First-principles data

Formula & System & Functional & Remark & Arrhenius activation energy of molecular desorption (400 °C) [eV] & Log10 of the rate constant of molecular desorption in s⁻¹ (250 °C) & Log10 of the rate constant of molecular desorption in s⁻¹ (400 °C) \\
\hline
amorphous Si3N4, surface groups: 4.3 NH2/nm² + 4.3 NH/nm² & MoCl5 adsorbed on a full inhibitor layer of CF3COOH (bound by CF3COOH + NH2* → C2O2F3* + NH3; 3.4 per nm²), simulation cell cross-section 1.16 nm² & transition-state theory on HSE06-D3(BJ)//r2SCAN+rVV10 & not checked against measurements; one patch of a glass that a learned potential made; the slab has a lower form; with estimated vibrations & 0.50 & 11.7 & 12.8 \\